## GaCuRhTi (space group F-43m), -2.4% biaxial strain in the (111) plane
hybrid DFT (HSE06) results
lowest Γ-point phonon frequency excluding acoustic modes (imaginary reported as negative): 102.8 1/cm

## AgCu5 (space group P4/mmm), at 5 GPa
DFT (PBEsol) results
lowest Γ-point phonon frequency excluding acoustic modes (imaginary reported as negative): 87.99 1/cm

## ScSb2Se2S2Br (space group C2/m), +1% uniaxial strain along [010]
rVV10 results
lowest Γ-point phonon frequency excluding acoustic modes (imaginary reported as negative): 45.81 1/cm

## TaTi2S5Se (space group P3m1), at 3 GPa
rVV10 results
lowest Γ-point phonon frequency excluding acoustic modes (imaginary reported as negative): 35.22 1/cm

## HfO2 (hafnium oxide) (space group Pa-3)
MACE-MPA-0 (machine-learned potential) results
lowest Γ-point phonon frequency excluding acoustic modes (imaginary reported as negative): -126.5 1/cm

## BaCu3O4 (space group Cmmm), +4.5% uniaxial strain along [001]
DFT (r2SCAN) results
lowest Γ-point phonon frequency excluding acoustic modes (imaginary reported as negative): 97.09 1/cm

## CaAgSI (space group R-3m)
rVV10 results
lowest Γ-point phonon frequency excluding acoustic modes (imaginary reported as negative): 32.71 1/cm

## L12 Pd3Ti
MEAM (force field) results
lowest Γ-point phonon frequency excluding acoustic modes (imaginary reported as negative): 133.0 1/cm